Computed values

[LAK] Y2Sc5InN8 (space group C222), Cd substituting for Sc (site 4 of 4), 1 in 10: theoretical maximum gap around the Fermi energy = 1.353 eV, theoretical E_LUMO − E_HOMO = 0.000 eV